DFT results

| Crystal | Space group | Method | Result |
|---|---|---|---|
| strontium indium arsenide (Sr3InAs3) | Pnma | r2SCAN+rVV10 | smallest principal value of the conduction-band effective mass tensor 0.14 m₀; m*e along the heaviest axis 2.65 m₀; DOS effective mass of electrons mde 0.61 m₀; energy separation to the next conduction band at the CBM 0.03 eV; smallest vertical gap to the next band up among states near the conduction band edge 0.00 eV; splitting between the spin-up and spin-down conduction band minima 0.00 eV |
| Zr2GeO6 | Pbcn | r²SCAN | smallest principal value of the conduction-band effective mass tensor 0.97 m₀; m*e along the heaviest axis 2.40 m₀; energy separation to the next conduction band at the CBM 0.14 eV; smallest vertical gap to the next band up among states near the conduction band edge 0.00 eV; splitting between the spin-up and spin-down conduction band minima 0.00 eV; mh* along the lightest direction 0.93 m₀ |
| bismuth scandium oxide (BiScO3) | R3c | r2SCAN+rVV10 | smallest principal value of the conduction-band effective mass tensor 0.58 m₀; m*e along the heaviest axis 0.76 m₀; energy separation to the next conduction band at the CBM 1.05 eV; smallest vertical gap to the next band up among states near the conduction band edge 0.83 eV; splitting between the spin-up and spin-down conduction band minima 0.00 eV; mh* along the lightest direction 2.71 m₀ |
| lead tin sulfide (PbSn2S5) | Pnma | r2SCAN+rVV10 | smallest principal value of the conduction-band effective mass tensor 0.26 m₀; DOS effective mass of electrons mde 1.32 m₀; energy separation to the next conduction band at the CBM 0.00 eV; smallest vertical gap to the next band up among states near the conduction band edge 0.00 eV; splitting between the spin-up and spin-down conduction band minima 0.00 eV; mh* along the lightest direction 0.41 m₀ |
| Zn2HgSbI3 | Pmm2 | r2SCAN+rVV10 | smallest principal value of the conduction-band effective mass tensor 0.14 m₀; m*e along the heaviest axis 0.31 m₀; DOS effective mass of electrons mde 0.21 m₀; energy separation to the next conduction band at the CBM 1.22 eV; smallest vertical gap to the next band up among states near the conduction band edge 1.04 eV; splitting between the spin-up and spin-down conduction band minima 0.00 eV |
| Sn3AgPt2Th2Tm | P3m1 | r²SCAN | smallest principal value of the conduction-band effective mass tensor 0.42 m₀; m*e along the heaviest axis 0.50 m₀; energy separation to the next conduction band at the CBM 0.60 eV; smallest vertical gap to the next band up among states near the conduction band edge 0.47 eV; splitting between the spin-up and spin-down conduction band minima 0.00 eV; mh* along the lightest direction 0.32 m₀ |
| Tl2Si2O5 | Pbcn | r²SCAN | smallest principal value of the conduction-band effective mass tensor 0.43 m₀; m*e along the heaviest axis 1.07 m₀; energy separation to the next conduction band at the CBM 0.04 eV; smallest vertical gap to the next band up among states near the conduction band edge 0.00 eV; splitting between the spin-up and spin-down conduction band minima 0.00 eV; mh* along the lightest direction 1.58 m₀ |
| ordered CoSb2.25As0.75 | R3 | r2SCAN+rVV10 | smallest principal value of the conduction-band effective mass tensor 0.81 m₀; m*e along the heaviest axis 1.14 m₀; energy separation to the next conduction band at the CBM 0.04 eV; smallest vertical gap to the next band up among states near the conduction band edge 0.00 eV; splitting between the spin-up and spin-down conduction band minima 0.00 eV; mh* along the lightest direction 0.12 m₀ |